Calculated properties

* OsSi in Pm-3m: r2SCAN + defect scattering theory (remark: not checked against measurements; may not be converged with the cell's size; spin-orbit coupling would change it) residual resistivity per at.% of excess Os (dilute limit, with Si vacancy as the compensating defect) 17.1 μΩ cm, residual resistivity per at.% of excess Si (dilute limit, with Os vacancy as the compensating defect) 8.68 μΩ cm